compound, system, method, remark, segregation energy E_seg relative to the slab center (negative = favorable) [eV per N]
free-standing (010) slab of polar orthorhombic (Pca21) HfO2 with 6 cation layers, "polar axis c, 2×1 cell, bare, doped with 2 N for O and 1 O vacancy per 53 Å² cell, dopants in the second cation layer at the face with the higher vacuum level before doping", PBEsol on r2SCAN+rVV10 geometries, the same calculation in r2SCAN+rVV10 missed its lab check; the doped film is only metastable with the dopants in the middle; includes a rearrangement of a face with the dopants in the middle, -0.083
unsupported ultrathin film of rutile-phase SnO2 (P42/mnm) consisting of 6 cation planes parallel to (110), "(2×1) slab cell, clean, 2 N-for-O substitution and 1 V_O per 43 Å² surface unit cell, dopants in the subsurface cation layer (second from the surface)", r2SCAN on r2SCAN+rVV10 geometries, the same calculation in r2SCAN+rVV10 missed its lab check, -0.134